Calculated properties

Formula & Space group & System & measured & Method & Remark & Result \\
\hline
As$_{2}$BaNa$_{4}$ & R-3m, no. 166 & - & - & DFT-HSE06 & - & cell length a 5.001 Å; unit-cell parameter c 26.22 Å; ρ 3.325 g cm⁻³; mean nearest-neighbor separation 3.023 Å; minimum atomic pair distance r$_{min}$ 2.892 Å \\
CaCo2P2 & P4/nmm & (100) surface, 11.5 Å film & - & HISS & - & work function 3.85 eV \\
Mo$_{3}$Nb$_{2}$Ta & P4/mmm, no. 123 & (101) surface, 12.1 Å thick film & - & v2-sregTM & - & DOS within ~0.2 eV of E$_{F}$ 0.887 states/eV per atom \\
CuMnSeTe & Cm, no. 8 & neutral Mn-site vacancy (V$_{\mathrm{Mn}}$), 32-atom supercell & - & DFT-HSE06 & - & DOS within ~0.4 eV of E$_{F}$ 0.418 states/eV per atom; DOS spin polarization near E$_{F}$ 8.17 %; total spin moment m$_{s}$ of the cell 4.493 μ_B; max. atomic spin moment m$_{s}$ 4.391 μ_B \\
Zr2TiC2 & C2/m & (010) surface, 9.3 Å film & - & DFT-HSE06 & - & DOS within ~0.2 eV of E$_{F}$ 0.255 states/eV per atom \\
Co$_{3}$ScTi$_{2}$ & P4/mmm, no. 123 & - & - & DFT-r2SCAN & - & DOS within ~0.4 eV of E$_{F}$ 0.440 states/eV per atom; DOS spin polarization near E$_{F}$ 65.16 %; max. atomic spin moment m$_{s}$ 1.310 μ_B \\
Al$_{2}$SSe$_{2}$ & I4$_{1}$md, no. 109 & S-site As (As$_{\mathrm{S}}$), substituted fraction x = 1/6 & - & DFT-PBEsol & - & total spin moment m$_{s}$ of the cell 1 μ_B; max. atomic spin moment m$_{s}$ 0.404 μ_B \\
NaRbS & P4/nmm, no. 129 & Na-site Pb (Pb$_{\mathrm{Na}}$), substituted fraction x = 1/8 & - & DFT-r2SCAN & - & substitution energy E$_{sub}$ 3.24 eV \\
NiPt$_{4}$ & I4/m, no. 87 & (110) surface, 8.6 Å thick film & - & BEEF-vdW & - & DOS within ~0.2 eV of E$_{F}$ 1.776 states/eV per atom; DOS spin polarization near E$_{F}$ -19.55 %; max. atomic spin moment m$_{s}$ 0.723 μ_B \\
BaCaGe & Pnma, no. 62 & (100) surface, 17.0 Å thick film & - & DFT-r2SCAN & doubtful: the gap is so narrow that the bands may be crossed or inverted & theoretical band gap E$_{g}$ 0.03 eV \\
tetragonal magnesium difluoride & - & (110) surface, 9.8 Å thick film & bulk MgF2 (P42/mnm): optical gap 11.8 eV (single crystal, approximate one-photon absorption edge) & HISS & - & theoretical lowest direct band-gap energy E$_{dir}$ 9.322 eV \\
AlPd$_{6}$Sn$_{2}$ & P-62m, no. 189 & Sn-site Zn (Zn$_{\mathrm{Sn}}$), with 25% zinc & - & DFT-r2SCAN & - & DOS within ~0.4 eV of E$_{F}$ 0.359 states/eV per atom \\
Cu$_{5}$Ti & F-43m, no. 216 & - & - & DFT-r2SCAN & - & Poisson's ratio (Voigt–Reuss–Hill average) 0.311; aggregate compressional wave velocity V$_{P}$ 5.547 km/s; polycrystalline shear wave velocity 2.905 km/s; Θ$_{D}$ (elastic) 417.0 K \\
NiAgCu2 & I4/mmm & - & - & PET-OMat-S (machine-learned potential) & - & softest optical mode frequency at q = 0 (negative if unstable) 137.6 cm-1 \\
Bi$_{2}$GaHf$_{6}$ & P-62m, no. 189 & (10-10) surface, 13.1 Å thick film & - & DFT-HSE06 & - & DOS within ~0.2 eV of E$_{F}$ 0.622 states/eV per atom \\
PbSnSe2 & P4/nmm & (001) surface, 12.1 Å film & - & HSE03 & - & theoretical band gap E$_{g}$ 0.76 eV \\
silver(I) permanganate (AgMnO$_{4}$) & P2$_{1}$/c, no. 14 & (010) surface, 12.5 Å thick film & - & vdW-DF2 & - & conduction band minimum below the vacuum level 6.04 eV \\
YRhBC & P4/nmm & N substituting for C, 1 in 8 & - & AM05 & - & DOS within ~0.4 eV of E$_{F}$ 0.413 states/eV per atom \\
AgSbSn$_{2}$ & R-3m, no. 166 & (11-20) surface, 8.4 Å thick film & - & r2SCAN+SOC & - & work function 4.29 eV \\
LaNiO$_{3}$ & C2/c, no. 15 & - & - & DFT-PBEsol & doubtful & max. atomic spin moment m$_{s}$ 0.000 μ_B \\
Co2Cu4AgAl & Pmm2 & - & - & BEEF-vdW & - & DOS within ~0.4 eV of E$_{F}$ 0.775 states/eV per atom; max. atomic spin moment m$_{s}$ 1.471 μ_B \\
Mn2ZrGe2 & I4/mmm & (100) surface, 3.8 Å film & - & DFT (LDA) & - & magnetic moment per atom 1.45 μ_B/atom \\
CaCoGa$_{4}$ & P2$_{1}$/m, no. 11 & Co-site Al (Al$_{\mathrm{Co}}$), substituted fraction x = 1/4 & - & DFT-r2SCAN & - & DOS within ~0.4 eV of E$_{F}$ 0.394 states/eV per atom \\
Mg3CdIr4Rh4Al4 & P-43m & - & - & PET-OMat-S (machine-learned potential) & - & atomic volume 14.5 A^3/atom \\
CdS$_{3}$Se$_{3}$Zn$_{5}$ & R3, no. 146 & - & - & TASK & - & theoretical largest gap near E$_{F}$ 2.779 eV; theoretical gap between the highest occupied and lowest unoccupied levels 2.779 eV \\
Hf5Ru4In & P4/mmm & (110) surface, 6.7 Å film & - & DFT-PBEsol & - & work function 4.38 eV \\
ordered Mg$_{0.8}$Zn$_{0.2}$Cu & P4/mmm, no. 123 & neutral Mg-on-Zn antisite (Mg$_{\mathrm{Zn}}$), 40-atom supercell & - & DFT-r2SCAN & - & DOS within ~0.4 eV of E$_{F}$ 0.275 states/eV per atom \\
FeGeO3 clinopyroxene & C2/c & (110) surface, 13.0 Å film & - & DFT-r2SCAN & - & mean nearest-neighbor separation 1.796 Å; film thickness measured between the outermost atomic centers 12.84 Å; minimum atomic pair distance r$_{min}$ 1.716 Å \\
UO2F2 & R-3m & sheet, 2 layers & - & HISS+SOC & - & conduction band minimum below the vacuum level 5.05 eV \\
Cd$_{6}$HgSe$_{7}$ & R3m, no. 160 & neutral Li interstitial defect (Li$_{\mathrm{i}}$), 42-atom supercell & - & DFT-HSE06 & - & theoretical largest gap near E$_{F}$ 0.900 eV; theoretical gap between the highest occupied and lowest unoccupied levels 0.000 eV \\
AgF$_{6}$KZr & P312, no. 149 & neutral native K interstitial (K$_{\mathrm{i}}$), 27-atom supercell & - & DFT-HSE06 & - & theoretical largest gap near E$_{F}$ 3.097 eV; theoretical gap between the highest occupied and lowest unoccupied levels 1.225 eV; total spin moment m$_{s}$ of the cell 1 μ_B; max. atomic spin moment m$_{s}$ 0.167 μ_B \\
SSbSc$_{2}$ & R3m, no. 160 & (11-20) surface, 9.3 Å thick film & - & DFT (LDA) & doubtful: it includes the strain energy of another functional's geometry & E$_{surf}$ 1.14 J m-2 \\